[DFT (PBEsol)] KBeAs (P-6m2) (remark: doubtful): average high-frequency dielectric constant = 6.969, isotropic average of the lattice thermal conductivity tensor at 300 K = 12.15 W/(m K), lattice thermal conductivity κ_⊥ (normal to c) at 300 K = 16.43 W/(m K), lattice thermal conductivity κ_L along c at 300 K = 3.593 W/(m K), orientation-averaged phonon thermal conductivity at 300 K for isotopically pure material = 12.39 W/(m K), long-wavelength refractive index n_∞ averaged over polarisation directions = 2.640
[DFT (r2SCAN)] Al6P3As2Sb (Pmm2, No. 25) (remark: without LO-TO splitting): highest phonon wavenumber at q = 0 (without LO–TO splitting) = 452 cm-1
[PBEsol+SOC] Mn2Mg2SiGe (Imma, No. 74) (remark: not the ground state): N(E) within ~0.4 eV of E_F = 0.637 states/eV per atom, largest single-site spin moment (m_max) = 2.290 μ_B, maximum absolute m_orb over all atomic sites = 0.025 μ_B
[PET-OMat-S+D3(BJ) (machine-learned potential)] SnAgP (R3m, No. 160): volume = 26.6 Å3/atom